We ran rigid-ion Morse (force field) on Ti₅SiO₁₂ [P1, triclinic] (remark: doubtful) and found that its energy of mixing ΔE_mix (reference states: SiO₂ and TiO₂, both in space group C2/c) is 8.957 meV per atom.